Calculated properties

Task: estimate the PBEsol on r2SCAN geometries result for the model's 50 Zr atoms bonded to seven O in the monoclinic ZrO2(010) in a stack of stack of ZrO<sub>2</sub> (monoclinic, (010) orientation) between TiN(001) electrodes with its oxygen content raised by 5.5 atoms/nm² (remark: atoms' shifts narrowly missed their lab check; one small model of the interface; the shift's zero is unsure by a few tenths of an eV).
Answer: mean initial-state Zr 3d binding-energy shift (relative to the mean line 3 to 5.5 Å from the metal in the monoclinic ZrO2(010)) 0.08 eV, lowest initial-state Zr 3d binding-energy shift (relative to the mean line 3 to 5.5 Å from the metal in the monoclinic ZrO2(010)) -0.14 eV and highest initial-state Zr 3d binding-energy shift (relative to the mean line 3 to 5.5 Å from the metal in the monoclinic ZrO2(010)) 0.55 eV

Task: estimate the PBEsol on r2SCAN geometries result for the model's 28 Zr atoms bonded to seven O in the orthorhombic Hf0.5Zr0.5O2 in a stack of orthorhombic Hf0.5Zr0.5O2 between W(001) electrodes with 6.0 more O per nm² (remark: atoms' shifts narrowly missed their lab check; one small model of the interface; the stack has a lower, rebuilt form; the shift's zero is unsure by a few tenths of an eV).
Answer: mean initial-state Zr 3d binding-energy shift (relative to the mean line 3 to 5.5 Å from the metal in the orthorhombic Hf0.5Zr0.5O2) 0.07 eV, lowest initial-state Zr 3d binding-energy shift (relative to the mean line 3 to 5.5 Å from the metal in the orthorhombic Hf0.5Zr0.5O2) -0.24 eV and highest initial-state Zr 3d binding-energy shift (relative to the mean line 3 to 5.5 Å from the metal in the orthorhombic Hf0.5Zr0.5O2) 0.33 eV

Task: estimate the PBEsol on HSE06 geometries result for the model's 2 Zr atoms bonded to five O in the amorphous ZrO2 in a stack of ZrO<sub>2</sub>/SiO<sub>2</sub> gate stack on Si(001) (remark: atoms' shifts narrowly missed their lab check; one small model of the interface).
Answer: mean initial-state Zr 3d binding-energy shift (relative to the mean line inside the amorphous ZrO2) 0.11 eV, lowest initial-state Zr 3d binding-energy shift (relative to the mean line inside the amorphous ZrO2) -0.16 eV and highest initial-state Zr 3d binding-energy shift (relative to the mean line inside the amorphous ZrO2) 0.39 eV

Task: estimate the PBEsol on r2SCAN geometries result for the model's 13 Zr atoms bonded to six O in the amorphous ZrO2 in a stack of a-ZrO<sub>2</sub> with Pt(111) top and bottom electrodes (remark: atoms' shifts narrowly missed their lab check; one small model of the interface; the shift's zero is unsure by a few tenths of an eV).
Answer: mean initial-state Zr 3d binding-energy shift (relative to the mean line 3 to 5.5 Å from the metal in the amorphous ZrO2) -0.14 eV, lowest initial-state Zr 3d binding-energy shift (relative to the mean line 3 to 5.5 Å from the metal in the amorphous ZrO2) -0.60 eV and highest initial-state Zr 3d binding-energy shift (relative to the mean line 3 to 5.5 Å from the metal in the amorphous ZrO2) 0.09 eV